Computed values

- Ba2HgO3 [R-3m]: DFT (r2SCAN) density 6.37 g/cm³, energy above competing phases 8 meV/atom, cohesive energy 4.26 eV/atom